| compound | theory | remark | n-SBH [eV] | p-SBH [eV] | measured |
|---|---|---|---|---|---|
| fcc Cu (100) contact to SiO2 (001) (P4_12_12) | r²SCAN+rVV10 with HSE06 band edges | this method failed a lab check: a barrier's change between two metals on one substrate | 3.61 | 3.94 | Cu on SiO2: Schottky barrier for electrons 3.8 eV (metal Fermi level to SiO2 conduction band edge, MOS structure) |